Simulation summary

## Ni7Cd [Fm-3m]
PBEsol+SOC results
remark: doubtful
net magnetic moment μ: 0.38 μB/atom

## CsCrS2 [Immm]
GGA-PBEsol results
net magnetic moment μ: 0.11 μB/atom